DFT results

crystal, system, theory, remark, result
amorphous InGaO_x (In/Ga = 1/2), "O atom (bonded to 1 In and 2 Ga; 2.81 Å from the defect) at interstitial H (charge +1; as a hydroxyl; nearest metals Ga at 2.3 Å, In at 2.7 Å, Ga at 3.1 Å, In at 3.3 Å and Ga at 3.3 Å)", LAK on r²SCAN geometries, such values missed their lab check; a learned potential made the glass, quadrupole coupling C_Q of ¹⁷O 5.29 MHz
amorphous GaZnO_x (Ga/Zn = 1/1), "O atom (bonded to 1 Ga and 2 Zn at 1.82 to 1.92 Å), quenched sample no. 4, free of defects", r2SCAN meta-GGA, such values missed their lab check; a learned potential made the glass, quadrupole coupling C_Q of ¹⁷O 5.00 MHz; field-gradient asymmetry η 0.81
amorphous In-Ga oxide (In:Ga = 3:1), "O atom (bonded to 3 In; 2.67 Å from the defect) at an O vacancy with one H 2.6 Å away (charge -1; as H on metal; the missing O was bonded to 3 In; the metals nearest to the vacant site are In at 1.6 Å, In at 2.2 Å, In at 2.5 Å, In at 2.8 Å and Ga at 3.0 Å)", r2SCAN meta-GGA, "such values missed their lab check; a learned potential made the glass; it may ionize in a larger cell; metals trap two of the electrons, and in HSE06 such forms are almost never as stable as charge +1", quadrupole coupling C_Q of ¹⁷O 4.95 MHz; field-gradient asymmetry η 0.34
amorphous GaZnO_x (Ga/Zn = 1/5), "O atom (bonded to 4 Zn; 3.55 Å from the defect) at an O vacancy (charge 0; the missing O was bonded to 4 Zn; nearest metals Zn at 1.5 Å, Zn at 1.7 Å, Zn at 2.4 Å, Zn at 2.9 Å and Zn at 3.0 Å)", HSE06 on r²SCAN geometries, such values missed their lab check; a learned potential made the glass; includes a lasting rearrangement of the glass, quadrupole coupling C_Q of ¹⁷O -1.83 MHz
amorphous indium gallium zinc oxide with an atomic ratio of In:Ga:Zn = 4:1:1, "O atom (bonded to 3 In; 2.82 Å from the defect) at interstitial H (charge -1; as a hydroxyl; nearest metals In at 2.5 Å, In at 2.5 Å, Zn at 2.5 Å, In at 2.8 Å and In at 3.0 Å)", LAK on r²SCAN geometries, "such values missed their lab check; a learned potential made the glass; metals trap two of the electrons, and in HSE06 such forms are almost never as stable as charge +1; includes a lasting rearrangement of the glass", quadrupole coupling C_Q of ¹⁷O 5.01 MHz
amorphous indium gallium zinc oxide with an atomic ratio of In:Ga:Zn = 2:1:2, "O atom (neighbours Ga at 1.84 Å (which has 4 O), Zn at 1.92 Å (4 O), Zn at 2.04 Å (4 O), Zn at 2.39 Å (4 O); 2.91 Å from the defect) at an O vacancy holding one H (charge -1; as H on metal; the missing O was bonded to 1 In, 1 Ga and 1 Zn; nearest metals Ga at 1.5 Å, Zn at 1.9 Å, In at 2.0 Å, Zn at 3.4 Å and Zn at 3.7 Å)", LAK on r²SCAN geometries, "such values missed their lab check; a learned potential made the glass; it may ionize in a larger cell; metals trap two of the electrons, and in HSE06 such forms are almost never as stable as charge +1", quadrupole coupling C_Q of ¹⁷O -3.50 MHz; field-gradient asymmetry η 0.38
amorphous indium gallium zinc oxide with an atomic ratio of In:Ga:Zn = 2:3:1, "O atom (bonded to 2 In, 1 Ga and 1 Zn; 2.60 Å from the defect) at an O vacancy with one H 5.5 Å away (charge +1; as H on metal; the missing O was bonded to 1 In and 2 Ga; the metals nearest to the vacant site are Ga at 1.8 Å, Ga at 2.1 Å, In at 2.3 Å, Ga at 2.8 Å and Ga at 3.3 Å)", HSE06 on r²SCAN geometries, such values missed their lab check; a learned potential made the glass, quadrupole coupling C_Q of ¹⁷O 2.74 MHz
amorphous GaZnO_x (Ga/Zn = 2/1), "O atom (bonded to 3 Ga; 2.96 Å from the defect) at an O vacancy (charge 0; the missing O was bonded to 2 Ga and 1 Zn; nearest metals Ga at 1.7 Å, Zn at 1.7 Å, Ga at 2.4 Å, Ga at 3.2 Å and Ga at 3.5 Å)", LAK on r²SCAN geometries, such values missed their lab check; a learned potential made the glass, quadrupole coupling C_Q of ¹⁷O 5.11 MHz
amorphous Ga2O3, "O atom (bonded to 3 Ga; 3.88 Å from the defect) at an O vacancy (charge +2; the missing O was bonded to 3 Ga; nearest metals Ga at 1.8 Å, Ga at 2.1 Å, Ga at 2.4 Å, Ga at 2.8 Å and Ga at 3.3 Å)", HSE06 on r²SCAN geometries, such values missed their lab check; a learned potential made the glass; the structure isn't a minimum in HSE06; includes a lasting rearrangement of the glass, quadrupole coupling C_Q of ¹⁷O 5.21 MHz
amorphous indium gallium zinc oxide with an atomic ratio of In:Ga:Zn = 3:2:1, "O atom (bonded to 2 In and 1 Ga; to 2 In and 2 Ga without the defect; 2.90 Å from the defect) at an O vacancy holding one H (charge +1; as H on metal; the missing O was bonded to 1 In, 2 Ga and 1 Zn; nearest metals Ga at 1.9 Å, In at 2.4 Å, Zn at 2.5 Å, Ga at 2.6 Å and Ga at 3.5 Å)", r2SCAN meta-GGA, such values missed their lab check; a learned potential made the glass, quadrupole coupling C_Q of ¹⁷O 1.88 MHz; field-gradient asymmetry η 0.41
amorphous GaZnO_x (Ga/Zn = 1/2), "O atom (bonded to 4 Zn; 3.95 Å from the defect) at interstitial H (charge +1; as a hydroxyl; nearest metals Zn at 2.4 Å, Zn at 2.4 Å, Zn at 2.4 Å, Ga at 2.6 Å and Zn at 2.8 Å)", r2SCAN meta-GGA, such values missed their lab check; a learned potential made the glass; includes a lasting rearrangement of the glass, quadrupole coupling C_Q of ¹⁷O 1.84 MHz; field-gradient asymmetry η 0.21
amorphous InZnO_x (In/Zn = 1/2), "O atom (bonded to 2 In and 2 Zn at 1.92 to 2.40 Å), quenched sample no. 7, free of defects", r2SCAN meta-GGA, "such values missed their lab check; a learned potential made the glass; the sign means little, as η is near 1", quadrupole coupling C_Q of ¹⁷O 2.83 MHz; field-gradient asymmetry η 0.93
amorphous InGaO_x (In/Ga = 2/1), "O atom (bonded to 2 In and 2 Ga; 3.83 Å from the defect) at an O vacancy (charge +2; the missing O was bonded to 1 In and 2 Ga; nearest metals Ga at 2.1 Å, In at 2.2 Å, Ga at 2.6 Å, Ga at 2.8 Å and In at 3.6 Å)", HSE06 on r²SCAN geometries, "such values missed their lab check; a learned potential made the glass; includes a lasting rearrangement of the glass; the sign means little, as η is near 1", quadrupole coupling C_Q of ¹⁷O -1.56 MHz
amorphous indium gallium zinc oxide with an atomic ratio of In:Ga:Zn = 1:4:1, "O atom (bonded to 2 In, 1 Ga and 1 Zn; to 1 In, 1 Ga and 1 Zn without the defect; 3.78 Å from the defect) at an O vacancy holding one H (charge -1; as H on metal; the missing O was bonded to 1 In and 2 Ga; nearest metals In at 1.7 Å, Ga at 1.9 Å, Ga at 1.9 Å, Ga at 3.2 Å and Ga at 3.6 Å)", r2SCAN meta-GGA, "such values missed their lab check; a learned potential made the glass; metals trap two of the electrons, and in HSE06 such forms are almost never as stable as charge +1", quadrupole coupling C_Q of ¹⁷O -3.02 MHz; field-gradient asymmetry η 0.65
amorphous InGaO_x (In/Ga = 1/1), "O atom (bonded to 3 In at 2.00 to 2.05 Å), quenched sample no. 6, free of defects", r2SCAN meta-GGA, such values missed their lab check; a learned potential made the glass, quadrupole coupling C_Q of ¹⁷O 5.97 MHz; field-gradient asymmetry η 0.20
amorphous indium gallium zinc oxide with an atomic ratio of In:Ga:Zn = 5:1:6, "O atom (bonded to 2 In and 2 Zn; 3.71 Å from the defect) at an O vacancy (charge 0; the missing O was bonded to 2 In and 1 Ga; nearest metals In at 1.6 Å, Ga at 1.7 Å, In at 2.4 Å, Zn at 3.3 Å and In at 3.6 Å)", HSE06 on r²SCAN geometries, such values missed their lab check; a learned potential made the glass; it may ionize in a larger cell, quadrupole coupling C_Q of ¹⁷O 4.69 MHz